First-principles data

SiO2 (I41/amd); BKS (force field); total-energy difference E − E_P3221: -90.29 meV per atom